Computed values

Compound; Symmetry; Functional; Remark; Result
Mo5Ge3; I4/mcm; r²SCAN; -; "crystal density 9.64 g/cm^3; E_compound − E_competing phases 47 meV atom⁻¹; atomization energy per atom 5.08 eV atom⁻¹; density of states at the Fermi energy 0.53 per eV per atom"
chalcopyrite CuGaTe2; -; r²SCAN; -; net magnetization 0.00 μB per atom
Bi3InO6; Cmc21; HSE06; with spin-orbit coupling; E_compound − E_competing phases 107 meV atom⁻¹
KBaAsO4; Pnma; r²SCAN; -; net magnetization 0.00 μB per atom